r²SCAN gives Bi2CoZr3Hf3 in No. 189 (biaxially strained by -0.5% in the (0001) plane) a strain perpendicular to the (0001) plane of 0.485 %.
r2SCAN+D3(BJ) predicts that Pt3V2S4Se6 in No. 156 (biaxially strained by -1.5% in the (0001) plane) has a strain perpendicular to the (0001) plane of 2.798 %.
r²SCAN predicts that CaGe2P2 in No. 166 (biaxially strained by -1.6% in the (0001) plane) has a strain perpendicular to the (0001) plane of 1.156 %.
r²SCAN gives In5Al3P4Sb4 in R3m (+1.6% biaxial strain in the (0001) plane) a strain perpendicular to the (0001) plane of -0.855 %.
GGA-PBEsol predicts that MnFe2Co4Pt2 in P3m1 (-2% biaxial strain in the (0001) plane) has a strain perpendicular to the (0001) plane of 1.612 %.
r²SCAN gives LuGaB2O6 in R-3 (-3% biaxial strain in the (0001) plane) a strain perpendicular to the (0001) plane of 3.189 %.
r²SCAN gives Sc2C (discandium carbide) in No. 164 (biaxially strained by -0.75% in the (0001) plane) a strain perpendicular to the (0001) plane of 0.138 %.
r²SCAN predicts that Zn3Hg3CdTe7 in No. 160 (biaxially strained by -1.2% in the (0001) plane) has a strain perpendicular to the (0001) plane of 0.846 %.
r²SCAN gives MoV3Nb2 in No. 166 (biaxially strained by -2% in the (0001) plane) a strain perpendicular to the (0001) plane of 2.141 %.
r²SCAN predicts that Al5Cu2 in No. 166 (biaxially strained by +1.6% in the (0001) plane) has a strain perpendicular to the (0001) plane of -0.994 %.
r2SCAN+D3(BJ) predicts that Sn3TaS8 in No. 164 (biaxially strained by -0.5% in the (0001) plane) has a strain perpendicular to the (0001) plane of 0.285 %.
HSE predicts that LaBaNaBr6 in No. 143 (biaxially strained by -0.5% in the (0001) plane) has a strain perpendicular to the (0001) plane of 0.553 %.
HSE gives ZrLa2MgO6 in No. 148 (biaxially strained by +1.5% in the (0001) plane) a strain perpendicular to the (0001) plane of -0.913 %.
GGA-PBEsol predicts that HfCo2NiO6 in No. 146 (biaxially strained by +0.8% in the (0001) plane) has a strain perpendicular to the (0001) plane of -1.101 %.
GGA-PBEsol predicts that NiPdBa2Sb2 in No. 187 (biaxially strained by +1.2% in the (0001) plane) has a strain perpendicular to the (0001) plane of -0.975 %.
r²SCAN predicts that Sn2AuNi3 in No. 194 (biaxially strained by +1.5% in the (0001) plane) has a strain perpendicular to the (0001) plane of -0.985 %.
r2SCAN+D3(BJ) gives Mo3NbSe7Te in No. 156 (biaxially strained by -2% in the (0001) plane) a strain perpendicular to the (0001) plane of 0.882 %.
r²SCAN gives ordered Cd0.6Mg0.4Te in No. 160 (biaxially strained by +2.4% in the (0001) plane) a strain perpendicular to the (0001) plane of -1.877 %.
r²SCAN gives Cu2SrGeSb2 in No. 164 (biaxially strained by +1% in the (0001) plane) a strain perpendicular to the (0001) plane of -1.254 %.
r²SCAN predicts that CaIrO3 (calcium iridate) in No. 182 (biaxially strained by +0.5% in the (0001) plane) has a strain perpendicular to the (0001) plane of -0.275 %.
r2SCAN+rVV10 gives SnTe2 (tin ditelluride) in No. 186 (biaxially strained by -2% in the (0001) plane) a strain perpendicular to the (0001) plane of 4.138 %.
r²SCAN predicts that NbCr3Al2C2 in P3m1 (-2% biaxial strain in the (0001) plane) has a strain perpendicular to the (0001) plane of 1.347 %.
HSE gives AgLaSeSO8 in No. 156 (biaxially strained by +2.4% in the (0001) plane) a strain perpendicular to the (0001) plane of -2.404 %.
r²SCAN predicts that Co3RuNb2 in No. 166 (biaxially strained by +1.5% in the (0001) plane) has a strain perpendicular to the (0001) plane of -1.286 %.